Na$_3$Mn$_2$CrS$_6$ (C2/m, #12) was studied in r2SCAN, where its field gradient Vzz (Mn) equals 1.50 ×10²¹ V/m², its field gradient's asymmetry (Mn) equals 0.77, its quadrupole coupling size (Mn) equals 12.0 MHz, its highest NQR line (Mn) equals 3.30 MHz, its field gradient Vzz (Cr) equals 3.45 ×10²¹ V/m² and its field gradient's asymmetry (Cr) equals 0.47.

CaY$_2$GaN (P4/mmm, #123) was studied in r2SCAN, where its field gradient Vzz (Ca) equals -6.94 ×10²¹ V/m², its field gradient's asymmetry (Ca) equals 0.00, its quadrupole coupling size (Ca) equals 6.85 MHz, its highest NQR line (Ca) equals 1.47 MHz, its field gradient Vzz (Y) equals -17.4 ×10²¹ V/m² and its field gradient's asymmetry (Y) equals 0.10.

MgIrSb (Pnma, #62) was studied in r2SCAN, where its field gradient Vzz (Mg) equals 1.11 ×10²¹ V/m², its field gradient's asymmetry (Mg) equals 0.23, its quadrupole coupling size (Mg) equals 5.33 MHz, its highest NQR line (Mg) equals 1.58 MHz, its field gradient Vzz (Sb) equals 12.9 ×10²¹ V/m² and its field gradient's asymmetry (Sb) equals 0.62.

PrCoGe (P4/nmm, #129) was studied in r2SCAN, where its field gradient Vzz (Co) equals -2.37 ×10²¹ V/m², its field gradient's asymmetry (Co) equals 0.29, its quadrupole coupling size (Co) equals 24.0 MHz, its highest NQR line (Co) equals 5.11 MHz, its field gradient Vzz (Ge) equals 1.23 ×10²¹ V/m² and its field gradient's asymmetry (Ge) equals 0.65.

Ba3Cu2Zn (P4/mmm) was studied in r2SCAN, where its field gradient Vzz (Cu) equals -0.46 ×10²¹ V/m², its field gradient's asymmetry (Cu) equals 0.00, its quadrupole coupling size (Cu) equals 2.44 MHz, its highest NQR line (Cu) equals 1.22 MHz, its field gradient Vzz (Zn) equals 0.10 ×10²¹ V/m² and its field gradient's asymmetry (Zn) equals 0.00.

Within r2SCAN, La$_2$Ni$_3$P (Fmmm, #69) is found to have a field gradient Vzz (P) of -1.63 ×10²¹ V/m² and a field gradient's asymmetry (P) of 0.07.

Within r2SCAN, CoNiB (Fmmm, #69) is found to have a field gradient Vzz (Co) of 3.62 ×10²¹ V/m², a field gradient's asymmetry (Co) of 0.39, a quadrupole coupling size (Co) of 36.8 MHz, a highest NQR line (Co) of 7.75 MHz, a field gradient Vzz (Ni) of 4.11 ×10²¹ V/m² and a field gradient's asymmetry (Ni) of 0.57.

Within r2SCAN, MnSi$_4$P$_4$ (P1, #1) is found to have a field gradient Vzz (Mn) of -2.48 ×10²¹ V/m², a field gradient's asymmetry (Mn) of 0.82, a quadrupole coupling size (Mn) of 19.8 MHz and a highest NQR line (Mn) of 5.39 MHz.

KSeO$_2$Cl (P2$_1$/m, #11) was studied in r2SCAN, where its field gradient Vzz (K) equals -0.41 ×10²¹ V/m², its field gradient's asymmetry (K) equals 0.10, its quadrupole coupling size (K) equals 0.604 MHz, its highest NQR line (K) equals 0.303 MHz, its field gradient Vzz (Se) equals -34.1 ×10²¹ V/m² and its field gradient's asymmetry (Se) equals 0.70.

Within r2SCAN, NaLi3SiO4 (I41/a) is found to have a field gradient Vzz (Na) of -0.73 ×10²¹ V/m², a field gradient's asymmetry (Na) of 0.97, a quadrupole coupling size (Na) of 1.83 MHz, a highest NQR line (Na) of 1.05 MHz, a field gradient Vzz (Si) of 0.87 ×10²¹ V/m² and a field gradient's asymmetry (Si) of 0.80.

BaSe$_2$O$_5$ (barium pyroselenite) (C2/c, #15) was studied in r²SCAN+rVV10, where its field gradient Vzz (Ba) equals 7.56 ×10²¹ V/m², its field gradient's asymmetry (Ba) equals 0.76, its quadrupole coupling size (Ba) equals 43.2 MHz, its highest NQR line (Ba) equals 23.5 MHz, its field gradient Vzz (Se) equals -38.6 ×10²¹ V/m² and its field gradient's asymmetry (Se) equals 0.61.

Sc$_3$NiPt$_2$Sn$_3$ (P$\bar{6}$2m, #189) was studied in r2SCAN, where its field gradient Vzz (Sc) equals -2.08 ×10²¹ V/m², its field gradient's asymmetry (Sc) equals 0.97, its quadrupole coupling size (Sc) equals 11.1 MHz, its highest NQR line (Sc) equals 2.13 MHz, its field gradient Vzz (Ni) equals 3.03 ×10²¹ V/m² and its field gradient's asymmetry (Ni) equals 0.00.

Within r2SCAN, TaNi9Ga2 (P4/mmm) is found to have a field gradient Vzz (Ta) of 3.32 ×10²¹ V/m², a field gradient's asymmetry (Ta) of 0.00, a quadrupole coupling size (Ta) of 255 MHz, a highest NQR line (Ta) of 54.6 MHz, a field gradient Vzz (Ga) of 0.33 ×10²¹ V/m² and a field gradient's asymmetry (Ga) of 0.00.

Within r2SCAN, LiSr$_3$PtO$_6$ (R$\bar{3}$c, #167) is found to have a field gradient Vzz (Li) of -0.06 ×10²¹ V/m², a field gradient's asymmetry (Li) of 0.00, a quadrupole coupling size (Li) of 0.056 MHz, a highest NQR line (Li) of 0.028 MHz, a field gradient Vzz (Sr) of 4.04 ×10²¹ V/m² and a field gradient's asymmetry (Sr) of 0.94.

YCo4Sn4Ge2 (I-42m) was studied in r2SCAN, where its field gradient Vzz (Sn) equals -23.3 ×10²¹ V/m², its field gradient's asymmetry (Sn) equals 0.36, its field gradient Vzz (Ge) equals 16.2 ×10²¹ V/m², its field gradient's asymmetry (Ge) equals 0.21, its quadrupole coupling size (Ge) equals 76.7 MHz and its highest NQR line (Ge) equals 12.7 MHz.

Within r2SCAN, Ca$_4$ZnIn (C2/c, #15) is found to have a field gradient Vzz (Zn) of 1.95 ×10²¹ V/m², a field gradient's asymmetry (Zn) of 0.54, a quadrupole coupling size (Zn) of 5.77 MHz, a highest NQR line (Zn) of 1.64 MHz, a field gradient Vzz (In) of 6.57 ×10²¹ V/m² and a field gradient's asymmetry (In) of 0.91.

Hf3Pt4Zn2 (C2/m) was studied in r2SCAN, where its field gradient Vzz (Zn) equals -3.07 ×10²¹ V/m², its field gradient's asymmetry (Zn) equals 0.14, its quadrupole coupling size (Zn) equals 9.05 MHz and its highest NQR line (Zn) equals 2.70 MHz.

NbCrMn (Imma, #74) was studied in r2SCAN, where its field gradient Vzz (Nb) equals -1.64 ×10²¹ V/m², its field gradient's asymmetry (Nb) equals 0.16, its quadrupole coupling size (Nb) equals 12.7 MHz, its highest NQR line (Nb) equals 2.11 MHz, its field gradient Vzz (Cr) equals -1.44 ×10²¹ V/m² and its field gradient's asymmetry (Cr) equals 0.55.

Within r2SCAN, Pu2Pt2In (P4/mbm) is found to have a field gradient Vzz (In) of 7.25 ×10²¹ V/m², a field gradient's asymmetry (In) of 0.21, a quadrupole coupling size (In) of 135 MHz and a highest NQR line (In) of 22.5 MHz.

TaNb$_4$Cu$_4$Si$_4$ (I4/m, #87) was studied in r2SCAN, where its field gradient Vzz (Ta) equals 6.07 ×10²¹ V/m², its field gradient's asymmetry (Ta) equals 0.00, its quadrupole coupling size (Ta) equals 465 MHz, its highest NQR line (Ta) equals 99.7 MHz, its field gradient Vzz (Nb) equals -4.19 ×10²¹ V/m² and its field gradient's asymmetry (Nb) equals 0.34.

Within r²SCAN+U, BaLaCr$_2$O$_8$ (C2, #5) is found to have a field gradient Vzz (Ba) of -12.7 ×10²¹ V/m², a field gradient's asymmetry (Ba) of 0.19, a quadrupole coupling size (Ba) of 72.2 MHz, a highest NQR line (Ba) of 36.3 MHz, a field gradient Vzz (La) of -22.6 ×10²¹ V/m² and a field gradient's asymmetry (La) of 0.02.

Within r2SCAN, Sr$_3$SmRhO$_6$ (R$\bar{3}$c, #167) is found to have a field gradient Vzz (Sr) of 4.60 ×10²¹ V/m², a field gradient's asymmetry (Sr) of 0.93, a quadrupole coupling size (Sr) of 33.9 MHz, a highest NQR line (Sr) of 5.24 MHz, a field gradient Vzz (Rh) of 3.16 ×10²¹ V/m² and a field gradient's asymmetry (Rh) of 0.00.

Within r2SCAN, FrTa(AsO$_4$)$_2$ (C2/m, #12) is found to have a field gradient Vzz (Fr) of 9.75 ×10²¹ V/m², a field gradient's asymmetry (Fr) of 0.77, a field gradient Vzz (Ta) of 6.94 ×10²¹ V/m², a field gradient's asymmetry (Ta) of 0.56, a quadrupole coupling size (Ta) of 532 MHz and a highest NQR line (Ta) of 110 MHz.

Within r2SCAN, hexagonal iron monogermanide is found to have a field gradient Vzz (Fe) of -4.37 ×10²¹ V/m² and a field gradient's asymmetry (Fe) of 0.61.